Simulation summary

Task: estimate the DFT-PBEsol result for PdAgH<sub>2</sub> (R-3m).
Answer: formation energy per atom 0.0 eV per atom

Q: What does PBEsol, from the optical spectrum give for Ta3N4 (Pm-3m) (wavelength: 633, thickness: 10)?
A: The free-carrier plasma frequency ω<sub>p</sub> is 7.69 eV.